Calculated properties

When Sr2ZnSiS5 (Pbca) is calculated with r²SCAN, the theoretical band gap is 3.53 eV.